Simulation summary

ωB97M-V//ωB97X-D3(BJ) gives the gas-phase dissociation CF3CF=CHF⁻ → CF3CCHF + F⁻ (parent molecule: (Z)-1,2,3,3,3-pentafluoropropene) (remark: not checked against measurements; the ion is twisted about the double bond; the ion is at best metastable) a dissociation energy at 0 K of 1.89 eV. RPBE//r2SCAN+rVV10 gives the reaction Al* + 3 F* + DME(g) → Al vacancy + AlF3(DME)(g) (DME = 1,2-dimethoxyethane) at a top Al atom (originally bonded to 3 O and 3 F) on fluorinated α-Al2O3(0001) with 15.3 F/nm² (1.37 nm² surface cell) (remark: not checked against measurements) an overall reaction energy per atom removed of 1.55 eV. B3LYP-D4/C-PCM gives the second transition state in the aqueous cleavage of the Si-C bond of Si(OH)F2-CH2SiH3 (a cluster model of SiC or SiCO) by OH⁻ (3 further explicit waters, etchant at 1 mol/L, associative path; at this point: Si-C breaks and H transfer) a Si-C distance (bond to the leaving group) of 2.710 Å and a magnitude of the imaginary frequency of 388 cm-1. RPBE//rev-vdW-DF2 gives Al(iPr-amd) adsorbed on Al-terminated θ-CuAl2(001) (iPr-amd: N,N'-diisopropylacetamidinate) (remark: the same calculation in rev-vdW-DF2 missed its lab check) a formation energy (against Al(s), CH4(g), NH3(g) and H2(g)) of 8.57 eV.